Simulation summary

According to PBE+D3(BJ), S5 Se1 W3 [Cm] has a formation energy of -0.90 eV/atom.
According to PBEsol, the (110) surface of Li2GaPTe [P4/mmm] (5.1 Å film) has an electron work function of 5.03 eV.